DFT results

We ran ωB97M-V//ωB97X-D3(BJ) on gaseous PtCl2(cod) (name: dichloro(1,5-cyclooctadiene)platinum) and found that its proportion of Cl 3p character in the vertically ionised molecular orbital is 61 %, its proportion of Pt 5d character in the vertically ionised molecular orbital is 32 %, its proportion of C 2p character in the vertically ionised molecular orbital is 4 % and its root-mean-square orbital radius r_rms of the electron removed by vertical ionization is 2.0 angstrom.